DFT results

LaMg2GaSn intermetallic (space group No. 107) | DFT-r2SCAN | mean atoms-in-molecules (AIM) basin volume for La 26.1 Å³ | mean atoms-in-molecules (AIM) basin volume for Mg 7.9 Å³ | mean atoms-in-molecules (AIM) basin volume for Ga 38.2 Å³ | mean atoms-in-molecules (AIM) basin volume for Sn 43.5 Å³
Gd3MnI3 (gadolinium manganese iodide) (space group No. 11) | r2SCAN+rVV10 | mean atoms-in-molecules (AIM) basin volume for Gd 22.2 Å³ | mean atoms-in-molecules (AIM) basin volume for Mn 26.7 Å³ | mean atoms-in-molecules (AIM) basin volume for I 44.7 Å³
Cs2MgBr4 (cesium magnesium bromide) (space group No. 139) | r2SCAN+rVV10 | mean atoms-in-molecules (AIM) basin volume for Cs 38.7 Å³ | mean atoms-in-molecules (AIM) basin volume for Mg 6.0 Å³ | mean atoms-in-molecules (AIM) basin volume for Br 39.8 Å³
Cu3In intermetallic (space group No. 59) | DFT-r2SCAN | mean atoms-in-molecules (AIM) basin volume for Cu 12.9 Å³ | mean atoms-in-molecules (AIM) basin volume for In 16.6 Å³